tetragonal IrPt [P4/nmm]; GGA-PBEsol; cell volume per atom 15 Å³ per atom